First-principles data

SrCrF6 (R-3m)
functional: DFT (PBEsol)
density of states within about 0.2 eV of the Fermi level: 0.856 states/eV per atom
spin polarisation near the Fermi level: 100 %
largest spin moment on one atom: 1.698 μB

hexagonal CoNiP
functional: DFT (r2SCAN)
density of states within about 0.2 eV of the Fermi level: 0.565 states/eV per atom

Th2NBiO (P3m1)
functional: DFT-LDA
density of states within about 0.2 eV of the Fermi level: 0.285 states/eV per atom

HfV2Ga4 (I4/mmm)
functional: rSCAN
density of states within about 0.2 eV of the Fermi level: 0.343 states/eV per atom

TaPd (P4/nmm), +3% (001) biaxial strain
functional: PBEsol+SOC
density of states within about 0.2 eV of the Fermi level: 0.623 states/eV per atom
mean Fermi velocity: 3.982 10⁵ m/s

cubic TiAl3
functional: WC
density of states within about 0.2 eV of the Fermi level: 0.602 states/eV per atom
mean Fermi velocity: 5.035 10⁵ m/s

HfMoSn (I4/mmm), on the lattice of HfNbSn
functional: DFT (PBEsol)
density of states within about 0.2 eV of the Fermi level: 0.697 states/eV per atom

Sr2MgAu (Amm2)
functional: MS-B86bl
density of states within about 0.2 eV of the Fermi level: 0.695 states/eV per atom
mean Fermi velocity: 4.209 10⁵ m/s

Nb2IrPt5 (I4/mmm), -1% uniaxial strain along [100]
functional: DFT-LDA
density of states within about 0.2 eV of the Fermi level: 0.976 states/eV per atom

La6Al2O (Fm-3m), +1.5% [110] uniaxial strain
functional: r2SCAN+SOC
density of states within about 0.2 eV of the Fermi level: 0.908 states/eV per atom
energy relative to the unstrained cell: 1.258 meV/atom
uniaxial stress, positive in tension: 0.931 GPa

SrMgZnAl2 (I-4m2), in the unit cell of SrMgZnGa2
functional: r2SCAN+D3(BJ)
density of states within about 0.2 eV of the Fermi level: 0.393 states/eV per atom

VAl2 (Cmmm)
functional: WC
density of states within about 0.2 eV of the Fermi level: 0.710 states/eV per atom

HfPd2 (I4/mmm)
functional: DFT-LDA
density of states within about 0.2 eV of the Fermi level: 0.610 states/eV per atom
mean Fermi velocity: 4.261 10⁵ m/s

Sr2Mg2HfScAu4 (C222), on the lattice of Sr2Mg2HfScPt4
functional: DFT (r2SCAN)
density of states within about 0.2 eV of the Fermi level: 0.859 states/eV per atom

Ir2CdGa (P4/mmm)
functional: LDA (VWN)
density of states within about 0.2 eV of the Fermi level: 0.322 states/eV per atom
mean Fermi velocity: 7.389 10⁵ m/s

Co2TiSi2 (I4/mmm), in the unit cell of Co2HfSi2
functional: DFT (r2SCAN)
density of states within about 0.2 eV of the Fermi level: 0.523 states/eV per atom
Drude plasma energy (mean over directions): 4.143 eV
Drude plasma energy (in the basal plane): 3.493 eV
Drude plasma energy (along c): 5.204 eV
resistivity times mean free path, ρλ (mean over directions): 12.30 10⁻¹⁶ Ω m²
resistivity times mean free path, ρλ (in the basal plane): 16.05 10⁻¹⁶ Ω m²

CaAuZn2Si (I4mm), -3.6% [100] uniaxial strain
functional: DFT-LDA
density of states within about 0.2 eV of the Fermi level: 0.335 states/eV per atom
energy relative to the unstrained cell: 7.352 meV/atom
uniaxial stress, positive in tension: -3.180 GPa

Y2Ir2Cd (Immm)
functional: DFT (r2SCAN)
density of states within about 0.2 eV of the Fermi level: 0.572 states/eV per atom
Drude plasma energy (mean over directions): 3.165 eV
resistivity times mean free path, ρλ (mean over directions): 20.89 10⁻¹⁶ Ω m²

TaWN2 (Cmc21)
functional: DFT (r2SCAN)
density of states within about 0.2 eV of the Fermi level: 0.424 states/eV per atom

CeIr (P63/mmc)
functional: PBEsol+U
density of states within about 0.2 eV of the Fermi level: 2.143 states/eV per atom
mean Fermi velocity: 1.396 10⁵ m/s

Na2MoBr6 (R-3), -4.5% [11-20] uniaxial strain
functional: DFT (r2SCAN)
density of states within about 0.2 eV of the Fermi level: 0.394 states/eV per atom
spin polarisation near the Fermi level: 100 %
largest spin moment on one atom: 1.684 μB

LuIr (P63/mmc), +2.4% strain along the [0001] axis, no transverse cell relaxation
functional: DFT (r2SCAN)
density of states within about 0.2 eV of the Fermi level: 0.920 states/eV per atom
mean Fermi velocity: 3.306 10⁵ m/s
energy relative to the unstrained cell: 7.518 meV/atom
uniaxial stress, positive in tension: 4.514 GPa

SrCa2LaIr (P4/mmm)
functional: LDA+SOC
density of states within about 0.2 eV of the Fermi level: 0.764 states/eV per atom

Au2CrO2 (P-3m1), +1% (0001) biaxial strain
functional: WC
remark: doubtful
density of states within about 0.2 eV of the Fermi level: 0.457 states/eV per atom

RuNi8 (I4/mmm)
functional: DFT (PBEsol)
density of states within about 0.2 eV of the Fermi level: 1.423 states/eV per atom
spin polarisation near the Fermi level: -35.02 %
shear modulus (Hill average): 109.5 GPa
Young's modulus (Hill average): 284.3 GPa
elastic constant C11: 412.1 GPa
elastic constant C12: 105.6 GPa

YB2 (C2/m), in the unit cell of YC2
functional: DFT (PBEsol)
density of states within about 0.2 eV of the Fermi level: 0.332 states/eV per atom
Drude plasma energy (mean over directions): 4.279 eV
resistivity times mean free path, ρλ (mean over directions): 15.38 10⁻¹⁶ Ω m²

InP (P-6m2)
functional: WC
density of states within about 0.2 eV of the Fermi level: 0.483 states/eV per atom
mean Fermi velocity: 8.579 10⁵ m/s

NbTa2VC2 (Pm)
functional: hybrid DFT (HSE06)
density of states within about 0.2 eV of the Fermi level: 0.257 states/eV per atom

Ti2Rh2Co3Ni (Fmmm)
functional: DFT (r2SCAN)
density of states within about 0.2 eV of the Fermi level: 0.897 states/eV per atom

Ba2RhCu2 (R-3m)
functional: DFT-LDA
density of states within about 0.2 eV of the Fermi level: 0.758 states/eV per atom

BaAgZn2 (Fm-3m)
functional: hybrid DFT (HSE06)
density of states within about 0.2 eV of the Fermi level: 0.792 states/eV per atom
mean Fermi velocity: 4.661 10⁵ m/s

Zr3W2AlC2 (P3m1)
functional: DFT (PBEsol)
density of states within about 0.2 eV of the Fermi level: 0.740 states/eV per atom